DFT results

Task: estimate the r²SCAN result for the (11-20) surface of RbLuOS (R3m) (7.4 Å film).
Answer: ionization energy 4.43 eV

Task: estimate the MACE-MPA-0 (machine-learned potential) result for substitutional Al on the Si site (site 3 of 4) in monoclinic CoNi3Si4 (Pm) (substitution level 1/16).
Answer: substitutional energy 0.12 eV